DFT results

Within DFT (PBEsol), IrLaMgGe2 in I-4m2 (+1.2% [001] uniaxial strain) is found to have a DOS within ~0.2 eV of EF of 0.464 states/eV per atom, an E_strain of 1.136 meV per atom and a uniaxial stress σ (positive in tension) of 1.654 GPa.
Ni3Te4 in R-3m was studied in r2SCAN+rVV10, where its DOS within ~0.2 eV of EF equals 0.470 states/eV per atom.
NiCoRu4Ta2 in P4/mmm (-1% [001] uniaxial strain) was studied in r2SCAN+rVV10, where its DOS within ~0.2 eV of EF equals 0.960 states/eV per atom.
Mo3W4 in R-3m was studied in HSE06 hybrid DFT, where its DOS within ~0.2 eV of EF equals 0.364 states/eV per atom.
Within DFT (PBEsol), ScBiRu2O6 in C2/m is found to have a DOS within ~0.2 eV of EF of 0.533 states/eV per atom.
CuTi6Te2 in P-62m was studied in DFT-LDA, where its DOS within ~0.2 eV of EF equals 0.753 states/eV per atom.
Pd5Co3 in P4/mmm (-1.5% biaxial strain parallel to (001)) was studied in r2SCAN meta-GGA, where its DOS within ~0.2 eV of EF equals 0.733 states/eV per atom, its electron spin polarization in an energy window around EF equals -59.16 %, its max. atomic spin moment ms equals 2.216 μ_B, its orbital magnetic moment μL of the most magnetic species equals 0.098 μ_B, its E_strain equals 4.867 meV per atom and its mean in-plane normal stress in the tension-positive convention equals -4.247 GPa.
Within r2SCAN meta-GGA, NiFe2W in P4/mmm (+1.6% (001) biaxial strain, out-of-plane dimension fixed) is found to have a DOS within ~0.2 eV of EF of 0.586 states/eV per atom, a mean Fermi velocity ⟨vF⟩ of 3.381 10⁵ m/s, an electron spin polarization in an energy window around EF of -27.03 %, a max. atomic spin moment ms of 1.808 μ_B, an orbital magnetic moment μL of the most magnetic species of 0.046 μ_B and an E_strain of 10.02 meV per atom.
Within r2SCAN+rVV10, TiSe3 in Cmcm (fixed TiS3 cell) is found to have a DOS within ~0.2 eV of EF of 0.219 states/eV per atom.
Zr4FeNiAs2 in Pm was studied in DFT-LDA, where its DOS within ~0.2 eV of EF equals 0.816 states/eV per atom.
Within HSE12s, Hf2W3Ni in C2 (at 8 GPa) is found to have a DOS within ~0.2 eV of EF of 0.547 states/eV per atom.
As measured, SnAu (P63/mmc) has a Young's modulus of 71 GPa (δ, bulk specimen, resonance). delta-SnAu was studied in r2SCAN meta-GGA, where its DOS within ~0.2 eV of EF equals 0.311 states/eV per atom, its mean Fermi velocity ⟨vF⟩ equals 11.87 10⁵ m/s, its modulus of rigidity (Hill average) equals 22.83 GPa, its VRH Young's modulus equals 62.92 GPa, its C11 equals 108.3 GPa and its C12 equals 78.58 GPa.
Within r2SCAN+D4, Ag2S3 in R-3m (under 2.5 GPa) is found to have a DOS within ~0.2 eV of EF of 0.425 states/eV per atom.
Within r2SCAN meta-GGA, Sn4CoPd2 in C2/m (-3% biaxial strain parallel to (001)) is found to have a DOS within ~0.2 eV of EF of 0.433 states/eV per atom, an E_strain of 11.84 meV per atom and a mean in-plane normal stress in the tension-positive convention of -3.383 GPa.
CuAgWNb in Pmm2 was studied in WC, where its DOS within ~0.2 eV of EF equals 0.711 states/eV per atom and its mean Fermi velocity ⟨vF⟩ equals 4.168 10⁵ m/s.
Within HSE06 hybrid DFT, RuSc2Mg in P4/mmm is found to have a DOS within ~0.2 eV of EF of 0.314 states/eV per atom, a mean Fermi velocity ⟨vF⟩ of 4.911 10⁵ m/s, a modulus of rigidity (Hill average) of 46.49 GPa, a VRH Young's modulus of 115.2 GPa, a C11 of 202.2 GPa and a C12 of 27.14 GPa.